Computed values

Within r²SCAN, HfVMo (space group Imma, orthorhombic) is found to have a net magnetization of 0.0 Bohr magnetons per atom.

Within optB86b-vdW, ScSe3 (space group P21/m) is found to have a net magnetization of 0.0 Bohr magnetons per atom.

Within r2SCAN+rVV10, RbIn$_{3}$S$_{5}$ (space group P2/m, monoclinic) is found to have a net magnetization of 0.0 Bohr magnetons per atom.

TiCo$_{6}$Ni (space group Fm$\bar{3}$m, cubic) was studied in r²SCAN, where its net magnetization equals 1.2 Bohr magnetons per atom.

Within r²SCAN, NaBa$_{3}$O (space group Amm2, orthorhombic) (remark: the magnetic order is undecided) is found to have a net magnetization of 0.1 Bohr magnetons per atom.

TiCo$_{3}$Ga$_{2}$ (space group P$\bar{3}$m1, trigonal) was studied in r²SCAN, where its net magnetization equals 0.0 Bohr magnetons per atom.

TiNb$_{2}$O$_{6}$ (space group P4$_{2}$nm, tetragonal) was studied in r²SCAN, where its net magnetization equals 0.0 Bohr magnetons per atom.

La$_{2}$OS$_{2}$ (space group P2$_{1}$/c, monoclinic) was studied in r²SCAN, where its net magnetization equals 0.0 Bohr magnetons per atom.

Within r2SCAN+rVV10, Sc$_{2}$MoO$_{6}$ (space group P4$_{2}$/mnm, tetragonal) is found to have a net magnetization of 0.0 Bohr magnetons per atom.

Within r²SCAN, ordered Ba$_{0.25}$Sr$_{0.75}$O (space group Cmmm, orthorhombic) is found to have a net magnetization of 0.0 Bohr magnetons per atom.

pseudobrookite-type Sc$_{2}$TiO$_{5}$ was studied in r2SCAN+U, where its net magnetization equals 0.0 Bohr magnetons per atom.

Within r²SCAN, NaTi$_{2}$N$_{3}$ (space group I4/mmm, tetragonal) is found to have a net magnetization of 0.0 Bohr magnetons per atom.

rock-salt tin monoarsenide (space group Fm$\bar{3}$m, cubic) was studied in r²SCAN, where its net magnetization equals 0.0 Bohr magnetons per atom.

Sr$_{2}$Au$_{3}$As (space group Fmmm, orthorhombic) was studied in r²SCAN, where its net magnetization equals 0.0 Bohr magnetons per atom.

InSbS4 (space group P2/m) was studied in vdW-DF3-opt2, where its net magnetization equals 0.0 Bohr magnetons per atom.

Zr$_{4}$BN$_{2}$ (space group R$\bar{3}$m, rhombohedral) was studied in r²SCAN (remark: the magnetic order is undecided), where its net magnetization equals 0.1 Bohr magnetons per atom.

Within HSE, thortveitite (scandium pyrosilicate) (space group C2/m, monoclinic) is found to have a net magnetization of 0.0 Bohr magnetons per atom.

Ag$_{2}$HgGeS$_{4}$ (space group Pc, monoclinic) was studied in r2SCAN+rVV10, where its net magnetization equals 0.0 Bohr magnetons per atom.

Within r²SCAN, Sr$_{2}$Pd$_{6}$As$_{5}$ (space group I4/mmm, tetragonal) is found to have a net magnetization of 0.0 Bohr magnetons per atom.

VP$_{2}$O$_{7}$ (space group P2$_{1}$, monoclinic) was studied in r2SCAN+U (remark: the magnetic order is undecided), where its net magnetization equals 0.1 Bohr magnetons per atom.

Within r²SCAN, Mo$_{4}$N$_{3}$ (space group I4/mmm, tetragonal) is found to have a net magnetization of 0.0 Bohr magnetons per atom.

rhombohedral Mn$_{5}$Al$_{8}$ was studied in r²SCAN, where its net magnetization equals 0.3 Bohr magnetons per atom.

holmium chromate(V) (space group I4$_{1}$/amd, tetragonal) was studied in r2SCAN+U (remark: 4f moments left out), where its net magnetization equals 0.2 Bohr magnetons per atom.

TaSe3 (space group P21/m) was studied in r2SCAN+rVV10, where its net magnetization equals 0.0 Bohr magnetons per atom.